With DFT-HSE06, we obtain for interstitial H near the interface of amorphous Al2O3 on bixbyite In2O3(001) (4.9 Å into the amorphous Al2O3 from interface 2, bonded to 1 O at charge +1, bonded to 2 Al at charge -1) (remark: one site in one model; one charge is only metastable; its depth differs with its charge; this method missed its lab check) an ε(+1/-1) above EV of bixbyite In₂O₃ of 3.91 eV, a transition level below conduction band of bixbyite In2O3 (+1/-1) of -1.31 eV, a defect level (+1/-1) above EV of a-Al₂O₃ of 3.64 eV and a separation between the amorphous Al₂O₃ conduction-band edge and the +1/-1 trap level, EC − Et of 1.79 eV.